First-principles data

We ran DFT (r2SCAN) on Nb2Ge in Pmmn and found that its density is 8.34 g/cm³, its energy above competing phases is 78 meV/atom, its cohesive energy is 6.01 eV/atom and its states at Fermi level is 0.52 per eV per atom.
When Ba3La2Ge2Se4 in R-3m is calculated with r2SCAN+rVV10, the density is 5.62 g/cm³ and the states at Fermi level is 0.27 per eV per atom.
We ran r2SCAN+rVV10 on In2AsTe in R-3m and found that its density is 6.97 g/cm³, its energy above competing phases is 76 meV/atom, its cohesive energy is 3.04 eV/atom and its states at Fermi level is 0.20 per eV per atom.
We ran DFT (r2SCAN) on VAl in Fd-3m and found that its density is 4.49 g/cm³, its energy above competing phases is 197 meV/atom, its cohesive energy is 4.29 eV/atom and its states at Fermi level is 0.74 per eV per atom.
We ran r2SCAN+rVV10 on InBi in P4/nmm and found that its density is 8.82 g/cm³, its energy above competing phases is 12 meV/atom, its cohesive energy is 2.62 eV/atom and its states at Fermi level is 0.23 per eV per atom.
When Zr2TiIr3BiSb2 in I-4m2 is calculated with DFT (r2SCAN), the density is 11.10 g/cm³, the energy above competing phases is 30 meV/atom and the cohesive energy is 5.90 eV/atom.
We ran DFT (r2SCAN) on Li2MgNbO2F3 in Imm2 and found that its density is 4.13 g/cm³, its energy above competing phases is 32 meV/atom and its cohesive energy is 5.29 eV/atom.
We ran DFT (r2SCAN) on Ti3Sn11O7 in C2/m and found that its density is 6.28 g/cm³, its energy above competing phases is 165 meV/atom, its cohesive energy is 4.72 eV/atom and its states at Fermi level is 0.28 per eV per atom.
When byströmite (magnesium antimonate) is calculated with DFT (r2SCAN), the density is 5.99 g/cm³, the energy above competing phases is -139 meV/atom and the cohesive energy is 4.60 eV/atom. In experiments on it, the density is 5.7 g/cm³ (bystromite).
We ran r2SCAN+rVV10 on Te3Se3 in R3 and found that its density is 5.64 g/cm³, its energy above competing phases is 10 meV/atom and its cohesive energy is 2.61 eV/atom.
When calcium peroxide in C2/c is calculated with DFT (r2SCAN), the density is 3.15 g/cm³, the energy above competing phases is -2 meV/atom and the cohesive energy is 4.75 eV/atom. Experimentally, CaO2 (I4/mmm) has a density of 3.23 g/cm³.
We ran rev-vdW-DF2 on ammonium fluorosilicate in I4/m and found that its density is 2.07 g/cm³ and its energy above competing phases is -37 meV/atom. When (NH4)2SiF6 (α, cubic, Fm-3m) is measured, the density is 2.011 g/cm³.
When Li2DyRhPt2 in P-3m1 is calculated with DFT (PBEsol), the density is 12.26 g/cm³ and the states at Fermi level is 0.19 per eV per atom.
We ran DFT (r2SCAN) on Lu2Mg2BeHfTi2O12 in I41/acd and found that its density is 6.63 g/cm³, its energy above competing phases is 121 meV/atom and its cohesive energy is 6.63 eV/atom.
We ran r2SCAN+rVV10 on Cs2TlAs3P4 in Cc and found that its density is 4.25 g/cm³, its energy above competing phases is 25 meV/atom and its cohesive energy is 3.07 eV/atom.
When CoBeB in P-62m is calculated with DFT (r2SCAN), the density is 5.81 g/cm³, the energy above competing phases is 42 meV/atom and the states at Fermi level is 0.22 per eV per atom.
We ran DFT (r2SCAN) on ThMn2Ge2 in I4/mmm and found that its density is 8.57 g/cm³, its energy above competing phases is -125 meV/atom, its cohesive energy is 4.63 eV/atom and its states at Fermi level is 0.26 per eV per atom.
When NiFe2PdO6 in R3 is calculated with r2SCAN+U, the density is 6.04 g/cm³ and the energy above competing phases is 37 meV/atom.
We ran DFT (r2SCAN) on Mg5Ag2P4 in I-42m and found that its density is 3.43 g/cm³, its energy above competing phases is 63 meV/atom and its cohesive energy is 3.10 eV/atom.
When LiNiO2 in Pmmn is calculated with r2SCAN+U, the density is 4.85 g/cm³ and the energy above competing phases is 8 meV/atom. In the lab, LiNiO2 (R-3m) shows a density of 4.78 g/cm³.
When ordered CuGa0.5Al0.5Se2 in P2221 is calculated with DFT (r2SCAN), the density is 5.16 g/cm³, the energy above competing phases is 1 meV/atom and the cohesive energy is 3.70 eV/atom.
We ran r2SCAN+rVV10 on ordered Sc2Se0.5S2.5 in Pmmm and found that its density is 3.18 g/cm³, its energy above competing phases is 18 meV/atom and its cohesive energy is 5.65 eV/atom.
When Pb4Bi2Te in R-3m is calculated with DFT (r2SCAN), the density is 9.27 g/cm³, the energy above competing phases is 31 meV/atom and the states at Fermi level is 0.06 per eV per atom.
We ran DFT (r2SCAN) on Cs6CdIn6Sn6 in R-3 and found that its density is 4.83 g/cm³ and its cohesive energy is 2.29 eV/atom.